Calculated properties

compound	space group	theory	result
K2Ca2(SO4)3	P213	r2SCAN	S–O nearest-neighbor distance 1.48 Å; Ca–O nearest-neighbor distance 2.29 Å; K–O nearest-neighbor distance 2.81 Å
La2Mg3Al	R-3m	r2SCAN	ω_p 3.77 eV; root-mean-square Fermi velocity 4.71 ×10⁵ m/s; product of electrical resistivity ρ and carrier mean free path λ 17.5 ×10⁻¹⁶ Ω m²; lowest plasma frequency ω_p 3.29 eV; ħω_p (max) 4.59 eV; product of bulk resistivity and mean free path (ρ_0λ) along the optimal axis 12.4 ×10⁻¹⁶ Ω m²
Ti2RuPdSb2	I-42d	r2SCAN	mean Ti Bader volume 11.3 Å³; mean Ru Bader volume 21.7 Å³; mean Pd Bader volume 21.6 Å³; mean Sb Bader volume 24.9 Å³
KHo(SO4)2·H2O	P21/c	r2SCAN	3p orbital population per K atom (occupied states) 6.0; K 3p-band center vs. VBM (occupied states) -10.83 eV; 5d orbital population per Ho atom (occupied states) 1.2; Ho 5d-band center vs. VBM (occupied states) -4.12 eV; 1s orbital population per H atom (occupied states) 0.3; H 1s-band center vs. VBM (occupied states) -6.85 eV
HgInSeCl	P3m1	r2SCAN+rVV10 shifted to the HSE06 gap	theoretical blueshift of the absorption onset from the bandgap 1.16 eV; direct-transition absorption onset at α = 10 × 10⁴ cm⁻¹ 2.77 eV; absorption coefficient at 589 nm from direct transitions 0.00 per μm; η_max of an ideal 0.5 μm thick solar cell (direct transitions only) 5.5 %
Ba4Y2Fe2O11	Pmc21	r2SCAN+U	average electron effective mass 7.00 m₀
CaCr2As2	I4/mmm	r2SCAN	log-log slope of magnetic moment versus volume 0.53; bulk modulus 61.4 GPa
MnScInS3	Pnma	r2SCAN	splitting between the top valence band and the next same-spin band 0.00 eV
Na6IrO6(O2)	P-1	r2SCAN	cohesion energy calculated with SO coupling 3.67 eV atom⁻¹
LaNiGa6	P4/mmm	r2SCAN	interband ε_2 at 0.5 eV 72; interband ε_2 at 0.75 eV 47; interband ε_2 at 1 eV 30; interband ε_2 at 1.25 eV 27; interband ε_2 at 1.5 eV 25; interband ε_2 at 2 eV 25
Sr7La	Fm-3m	r2SCAN	mean atomic volume 55 Å^3/atom
Y4ZrCu5	P4/mmm	r2SCAN	reflectivity at 450 nm 36 %; reflectivity at 550 nm 40 %; reflectivity at 633 nm 49 %; reflectivity at 650 nm 51 %
Cs2Ba2(CO3)3	I213	r2SCAN+SOC	spin splitting ΔE_VB 0.00 meV; conduction-band spin splitting 4 meV
TiV5Mn4	P4/mmm	r2SCAN	mean atomic volume 14 Å^3/atom
C4H6BF4LiO2	P212121	r2SCAN+rVV10	C44 1.8 GPa; C55 8.0 GPa; C66 5.0 GPa
ScPdGa5	P4/mmm	r2SCAN	Pd–Ga nearest-neighbor distance 2.55 Å; Ga–Ga nearest-neighbor distance 2.81 Å; Sc–Ga nearest-neighbor distance 2.86 Å